DFT results

compound	case	theory	result
gaseous ReO(NH2)⁺	quartet, cation of: amidooxorhenium	ωB97X-D3(BJ)	d(Re–O) 1.651 Å; d(Re–N) 1.869 Å; angle between the Re–N and Re–O bonds 128 degrees
gaseous ReOCl3⁻	doublet, anion of: trichlorooxorhenium	ωB97X-D3(BJ)	d(Re–O) 1.676 Å; shortest centre–ligand Re–Cl bond distance 2.320 Å; maximum centre-to-ligand Re–Cl distance 2.345 Å; smallest Cl–Re–Cl bond angle 92 degrees; maximum Cl-Re-Cl angle 121 degrees; smallest Cl–Re–O valence angle 115 degrees
gaseous ReO2Cl	name: chlorodioxorhenium	ωB97X-D3(BJ)	center-to-ligand Re-O separation 1.675 Å; d(Re–Cl) 2.209 Å; angle between the Re–Cl and Re–O bonds 123 degrees; O–Re–O valence angle 114 degrees